DFT results

PBEsol ΔSCF on r²SCAN+rVV10 geometries predicts that a surface Ir atom (bonded to 9 Ir, and to N of the adsorbate; 0.1 Å above the adsorbate-free surface's top heavy atom) beside reacted SiH2(NEt2)2 (split into C8H20N2Si (on Ir) and 2 × H (on Ir)) on bare Ir(111) surface (surface coverage 0.63 nm⁻²) (remark: its lab check passed, but had no case like this; other products may be lower) has a binding energy of the Ir 4f7/2 photoemission line (zero at the Fermi level, calibrated using one measured line) of 60.64 eV and an Ir 4f7/2 CLS relative to the substrate component of -0.17 eV.